{"formula": "Hf2Ru", "sg": "P4/mmm", "xc": "LDA", "density of states within about 0.2 eV of the Fermi level [states/eV per atom]": 0.650}
{"formula": "Sn3Si6C", "sg": "Imm2", "xc": "PBEsol", "density of states within about 0.2 eV of the Fermi level [states/eV per atom]": 0.134}
{"formula": "PtAg5", "sg": "P4/mmm", "xc": "WC", "density of states within about 0.2 eV of the Fermi level [states/eV per atom]": 0.350}
{"formula": "SrZn2SnSi", "sg": "I4mm", "case": "on the lattice of SrZn2GaSi", "xc": "LDA", "density of states within about 0.2 eV of the Fermi level [states/eV per atom]": 0.280}